First-principles data

According to r2SCAN, IrCsGe (No. 194) has a density of 7.40 g/cm³, an energy above competing phases of 295 meV/atom, a cohesive energy of 3.94 eV/atom and a states at Fermi level of 0.46 per eV per atom.
According to r2SCAN, RhRuLa2Ge2 (No. 115) has a density of 7.87 g/cm³, an energy above competing phases of 14 meV/atom, a cohesive energy of 5.42 eV/atom and a states at Fermi level of 0.53 per eV per atom.
At the r2SCAN+rVV10 level, KBi2CuTe4 (P2/m) shows a density of 6.49 g/cm³, an energy above competing phases of 35 meV/atom and a cohesive energy of 2.95 eV/atom.
At the r2SCAN level, NdBiOS2 (P4/nmm) shows a density of 6.38 g/cm³ and an energy above competing phases of 16 meV/atom.
According to r2SCAN+rVV10, rucklidgeite (Bi2PbTe4) (No. 166) has a density of 7.78 g/cm³, an energy above competing phases of -2 meV/atom and a cohesive energy of 2.94 eV/atom. As measured, Bi2PbTe4 (R-3m) has a density of 7.92 g/cm³ (trigonal).
According to r2SCAN, Al2Li2Si3O10 (No. 2) has a density of 3.22 g/cm³, an energy above competing phases of 23 meV/atom and a cohesive energy of 6.12 eV/atom. Experimentally, Al2Li2Si3O10 (high-quartz solid solution, P6222) has a density of 2.39 g/cm³ (single crystal).
At the r2SCAN+rVV10 level, CsCuAu2S2 (P-31m) shows a density of 6.65 g/cm³, an energy above competing phases of 12 meV/atom and a cohesive energy of 3.67 eV/atom.
According to r2SCAN, HgPt2Sc2 (No. 99) has a density of 11.94 g/cm³, an energy above competing phases of 49 meV/atom, a cohesive energy of 4.98 eV/atom and a states at Fermi level of 0.46 per eV per atom.